At the r2SCAN level, Y4ScAl5 (space group P4/mmm) shows a 400–700 nm absorption cross section per volume of a sphere in water in the small-particle limit of 13 μm²/μm³ and a 700–1350 nm absorption cross section per volume of a sphere in water in the small-particle limit of 3.1 μm²/μm³.
At the r2SCAN level, LaCoC2 (space group Amm2) shows a 400–700 nm absorption cross section per volume of a sphere in water in the small-particle limit of 14 μm²/μm³ and a 700–1350 nm absorption cross section per volume of a sphere in water in the small-particle limit of 5.4 μm²/μm³.
At the r2SCAN level, ScHf3Ga12 (space group P4mm) shows a 400–700 nm absorption cross section per volume of a sphere in water in the small-particle limit of 8.2 μm²/μm³ and a 700–1350 nm absorption cross section per volume of a sphere in water in the small-particle limit of 3.3 μm²/μm³.
According to r2SCAN, SrPdSn4 (space group Cmcm) has a 400–700 nm absorption cross section per volume of a sphere in water in the small-particle limit of 15 μm²/μm³ and a 700–1350 nm absorption cross section per volume of a sphere in water in the small-particle limit of 3.5 μm²/μm³.
According to r2SCAN, La2Zn2Al (space group Cmmm) has a 400–700 nm absorption cross section per volume of a sphere in water in the small-particle limit of 19 μm²/μm³ and a 700–1350 nm absorption cross section per volume of a sphere in water in the small-particle limit of 5.2 μm²/μm³.
At the r2SCAN level, YScPtAu (space group P4mm) shows a 400–700 nm absorption cross section per volume of a sphere in water in the small-particle limit of 29 μm²/μm³ and a 700–1350 nm absorption cross section per volume of a sphere in water in the small-particle limit of 7.1 μm²/μm³.
At the r2SCAN level, Ca2Rh2Zn15 (space group R-3m) shows a 400–700 nm absorption cross section per volume of a sphere in water in the small-particle limit of 16 μm²/μm³ and a 700–1350 nm absorption cross section per volume of a sphere in water in the small-particle limit of 3.0 μm²/μm³.
At the r²SCAN+rVV10 level, BaSrPt2As2 (space group P-3m1) shows a 400–700 nm absorption cross section per volume of a sphere in water in the small-particle limit of 29 μm²/μm³ and a 700–1350 nm absorption cross section per volume of a sphere in water in the small-particle limit of 4.7 μm²/μm³.
According to r2SCAN, Mg9Cu2Al3Si7 (space group P-6) has a 400–700 nm absorption cross section per volume of a sphere in water in the small-particle limit of 7.0 μm²/μm³ and a 700–1350 nm absorption cross section per volume of a sphere in water in the small-particle limit of 3.9 μm²/μm³.
According to r2SCAN, Sc4Bi2N (space group I4/mmm) has a 400–700 nm absorption cross section per volume of a sphere in water in the small-particle limit of 13 μm²/μm³ and a 700–1350 nm absorption cross section per volume of a sphere in water in the small-particle limit of 11 μm²/μm³.
According to r2SCAN, BaMgAu2Al (space group I-4m2) has a 400–700 nm absorption cross section per volume of a sphere in water in the small-particle limit of 23 μm²/μm³ and a 700–1350 nm absorption cross section per volume of a sphere in water in the small-particle limit of 4.7 μm²/μm³.
At the r2SCAN level, LaYSn6 (space group P4/mmm) shows a 400–700 nm absorption cross section per volume of a sphere in water in the small-particle limit of 12 μm²/μm³ and a 700–1350 nm absorption cross section per volume of a sphere in water in the small-particle limit of 2.8 μm²/μm³.
According to r2SCAN, DyPd2Ge2 (space group I4/mmm) has a 400–700 nm absorption cross section per volume of a sphere in water in the small-particle limit of 24 μm²/μm³ and a 700–1350 nm absorption cross section per volume of a sphere in water in the small-particle limit of 6.5 μm²/μm³.
At the r2SCAN level, La3Ir2 (space group R-3c) shows a 400–700 nm absorption cross section per volume of a sphere in water in the small-particle limit of 12 μm²/μm³ and a 700–1350 nm absorption cross section per volume of a sphere in water in the small-particle limit of 6.8 μm²/μm³.
At the r2SCAN level, LaNi4In6 (space group I-42m) shows a 400–700 nm absorption cross section per volume of a sphere in water in the small-particle limit of 12 μm²/μm³ and a 700–1350 nm absorption cross section per volume of a sphere in water in the small-particle limit of 3.7 μm²/μm³.
At the r²SCAN+rVV10 level, Tl3In2Br6 (space group C2/m) shows a 400–700 nm absorption cross section per volume of a sphere in water in the small-particle limit of 4.1 μm²/μm³ and a 700–1350 nm absorption cross section per volume of a sphere in water in the small-particle limit of 0.98 μm²/μm³.
According to r2SCAN, AgMnOTe (space group P4/nmm) has a 400–700 nm absorption cross section per volume of a sphere in water in the small-particle limit of 11 μm²/μm³ and a 700–1350 nm absorption cross section per volume of a sphere in water in the small-particle limit of 20 μm²/μm³.
According to r2SCAN, VRh2Ir (space group Cmcm) has a 400–700 nm absorption cross section per volume of a sphere in water in the small-particle limit of 5.2 μm²/μm³ and a 700–1350 nm absorption cross section per volume of a sphere in water in the small-particle limit of 2.1 μm²/μm³.
According to r2SCAN, ScZr2Zn6 (space group P6/mmm) has a 400–700 nm absorption cross section per volume of a sphere in water in the small-particle limit of 20 μm²/μm³ and a 700–1350 nm absorption cross section per volume of a sphere in water in the small-particle limit of 6.9 μm²/μm³.
At the r2SCAN level, Sc4Rh2Cu3 (space group C2/m) shows a 400–700 nm absorption cross section per volume of a sphere in water in the small-particle limit of 19 μm²/μm³ and a 700–1350 nm absorption cross section per volume of a sphere in water in the small-particle limit of 5.9 μm²/μm³.
According to r2SCAN, AcMgTlH (space group P4/nmm) has a 400–700 nm absorption cross section per volume of a sphere in water in the small-particle limit of 12 μm²/μm³ and a 700–1350 nm absorption cross section per volume of a sphere in water in the small-particle limit of 7.5 μm²/μm³.
At the r²SCAN+rVV10 level, TeSe (space group I4/m) shows a 400–700 nm absorption cross section per volume of a sphere in water in the small-particle limit of 8.2 μm²/μm³ and a 700–1350 nm absorption cross section per volume of a sphere in water in the small-particle limit of 5.5 μm²/μm³.
At the r2SCAN level, ZrTaV2Ge2 (space group P4mm) shows a 400–700 nm absorption cross section per volume of a sphere in water in the small-particle limit of 13 μm²/μm³ and a 700–1350 nm absorption cross section per volume of a sphere in water in the small-particle limit of 4.6 μm²/μm³.
At the r2SCAN level, DyCoSi (space group Pnma) shows a 400–700 nm absorption cross section per volume of a sphere in water in the small-particle limit of 13 μm²/μm³ and a 700–1350 nm absorption cross section per volume of a sphere in water in the small-particle limit of 5.7 μm²/μm³.
According to r2SCAN, LaB2C (space group Pbam) has a 400–700 nm absorption cross section per volume of a sphere in water in the small-particle limit of 19 μm²/μm³ and a 700–1350 nm absorption cross section per volume of a sphere in water in the small-particle limit of 7.9 μm²/μm³.
According to r2SCAN, Ta4NbMo3 (space group Pmmm) has a 400–700 nm absorption cross section per volume of a sphere in water in the small-particle limit of 13 μm²/μm³ and a 700–1350 nm absorption cross section per volume of a sphere in water in the small-particle limit of 4.3 μm²/μm³.
According to r2SCAN, Ni2NbIn (space group Fm-3m) has a 400–700 nm absorption cross section per volume of a sphere in water in the small-particle limit of 8.1 μm²/μm³ and a 700–1350 nm absorption cross section per volume of a sphere in water in the small-particle limit of 5.3 μm²/μm³.
At the r2SCAN level, YRuGeSi (space group P21/m) shows a 400–700 nm absorption cross section per volume of a sphere in water in the small-particle limit of 12 μm²/μm³ and a 700–1350 nm absorption cross section per volume of a sphere in water in the small-particle limit of 6.9 μm²/μm³.
At the r2SCAN level, NiPdS2 (space group P-4m2) shows a 400–700 nm absorption cross section per volume of a sphere in water in the small-particle limit of 13 μm²/μm³ and a 700–1350 nm absorption cross section per volume of a sphere in water in the small-particle limit of 2.2 μm²/μm³.
At the r2SCAN level, YPd5Si2 (space group Immm) shows a 400–700 nm absorption cross section per volume of a sphere in water in the small-particle limit of 21 μm²/μm³ and a 700–1350 nm absorption cross section per volume of a sphere in water in the small-particle limit of 4.7 μm²/μm³.
According to r2SCAN, BiPdF6 (space group Fm-3m) has a 400–700 nm absorption cross section per volume of a sphere in water in the small-particle limit of 10 μm²/μm³ and a 700–1350 nm absorption cross section per volume of a sphere in water in the small-particle limit of 23 μm²/μm³.
According to r2SCAN, La2Pd3Ge (space group Fmmm) has a 400–700 nm absorption cross section per volume of a sphere in water in the small-particle limit of 19 μm²/μm³ and a 700–1350 nm absorption cross section per volume of a sphere in water in the small-particle limit of 6.3 μm²/μm³.